{"compound": "monoclinic HfO2", "space_group": "P21/c", "system": "Sn on Hf's site next to Zr on Hf's site, charge -1, spin 1/2, about C1 symmetry, nucleus: O with 3 Hf at 2.11 to 2.20 Å and 1 Sn at 2.36 Å, 2.36 Å from the atom with the most spin", "method": "DD-PBE0 on HSE06 geometries", "remark": "this charge is never the stable one", "isotropic ¹⁷O hyperfine constant A_iso [MHz]": -50.1, "anisotropic part b of the ¹⁷O hyperfine interaction (A∥ = a_iso + 2b) [MHz]": -7.49, "eQV_zz/h at the ¹⁷O nucleus [MHz]": -0.73, "net spin within the atom's Voronoi cell [electrons]": 0.062}
{"compound": "α-Al2O3", "space_group": "R-3c", "system": "Co on Al's site, charge +1, spin 1/2, about C3 symmetry, nucleus: O with 1 Co at 1.86 Å and 3 Al at 1.88 to 2.04 Å, 1.86 Å from the atom with the most spin, mean of 3 alike", "method": "PBEsol on HSE06 geometries", "isotropic ¹⁷O hyperfine constant A_iso [MHz]": -4.15, "anisotropic part b of the ¹⁷O hyperfine interaction (A∥ = a_iso + 2b) [MHz]": -11.8, "eQV_zz/h at the ¹⁷O nucleus [MHz]": -5.13, "net spin within the atom's Voronoi cell [electrons]": 0.054}
{"compound": "monoclinic ZrO2", "system": "Cl(O)–C(O) center, charge -2, spin 1/2, on the O site with 4 Zr at a mean 2.21 Å and the O site with 3 Zr at a mean 2.09 Å, about C1 symmetry, nucleus: O with 4 Zr at 2.15 to 2.28 Å, 3.75 Å from the atom with the most spin", "method": "DD-PBE0 on HSE06 geometries", "isotropic ¹⁷O hyperfine constant A_iso [MHz]": -0.63, "anisotropic part b of the ¹⁷O hyperfine interaction (A∥ = a_iso + 2b) [MHz]": -2.49, "net spin within the atom's Voronoi cell [electrons]": 0.024}